At the DFT-r2SCAN level, Ca2Tl8Pb (P4/mmm, No. 123) shows a NN Tl–Pb separation of 3.25 Å, a NN Ca–Tl separation of 3.39 Å and a Tl–Tl nearest-neighbor distance of 3.39 Å.
According to DFT-r2SCAN, MgIn2F8 (C2/m, No. 12) has a NN Mg–F separation of 1.90 Å and a NN In–F separation of 2.02 Å.
According to r2SCAN+rVV10, ZnMnGa4Se8 (P-4, No. 81) has a NN Ga–Se separation of 2.41 Å, a NN Zn–Se separation of 2.47 Å and a NN Mn–Se separation of 2.52 Å.
At the r2SCAN+U level, Ni(BF4)F (C2/c, No. 15) shows a NN B–F separation of 1.40 Å and a NN Ni–F separation of 1.90 Å.